Simulation summary

formula; symmetry; system; method; result
ScTiC; R-3m; -; r2SCAN meta-GGA; "mass density 3.78 g/cc; energy above the lowest-energy combination of other phases 72 meV per atom; E_coh per atom 6.07 eV atom⁻¹; total density of states (TDOS) at E_F 0.45 per eV per atom"
rhombohedral K6Rb8Si4Te3F24 (0001) surface; R-3m, no. 166; -; r2SCAN meta-GGA; surface energy per unit area 0.1 J/m2
monoclinic AlZn2SbTe2; Cc, no. 9; -; r2SCAN+rVV10; enthalpy of formation -0.4 eV atom⁻¹
tetragonal AlCu2 (110) surface; I4/mmm, no. 139; slab: large; r2SCAN meta-GGA; r²SCAN adsorption energy of Cl -1.02 eV
CaMgTeSe; R3m; -; r2SCAN+rVV10; net magnetization 0.0 μ_B/atom
NiO; Fm-3m; -; r2SCAN+U; net magnetization 0.0 μ_B/atom
tetragonal NbAg3Se4; P-42m, no. 111; NM calculation; r2SCAN meta-GGA; average volume per atom 27 A^3/atom
tetragonal Ba7B30; P4/mmm, no. 123; -; r2SCAN meta-GGA; B_0 72 GPa